| formula | symmetry | system | functional | result |
|---|---|---|---|---|
| SrIn2GeN4 | I-42m | - | r2SCAN+rVV10 | V/N 15 Å³/atom |
| Mg11BeSi12SbAs23 | P1 | - | r2SCANh | formation energy per atom -0.4 eV atom⁻¹ |
| Be2InPN4 | I-42m | - | r2SCAN+rVV10 | formation energy per atom -0.9 eV atom⁻¹ |
| Mg2HfZrIr4 | P4/mmm | - | r2SCANh | V/N 16 Å³/atom |
| TiGaSb | P4/nmm | - | DFT-r2SCAN | formation energy per atom -0.3 eV atom⁻¹ |
| Mo6CdB6 | I-4m2 | - | DFT-r2SCAN | crystallographic density Dx 8.65 g/cm³; signed distance to the hull of all other phases (positive above) 37 meV/atom; cohesive energy per atom 5.99 eV atom⁻¹; density of states at the Fermi energy 0.29 per eV per atom |
| Li4Sr2LuAlSiN6 | Cm | - | HSEsol | V/N 12 Å³/atom |
| CaMgS2 | Pmmn | - | DFT-r2SCAN | calculated energy band gap 3.2 eV |
| Na5SrGeSb5(PO4)12 | P2/m | - | DFT-HSE06 | calculated energy band gap 4.7 eV |
| CsZr6BCl14 | Cmce | neutral Cl vacancy, Cl-rich | r2SCAN+rVV10 | defect formation energy 4.5 eV |
| CsY2CuTa4O14 | P21/c | - | DFT-HSE06 | magnetic moment 0.0 Bohr magnetons per atom |
| BaCeO3 (barium cerate) | Pnma | - | DFT-r2SCAN | bulk modulus B0 120 GPa |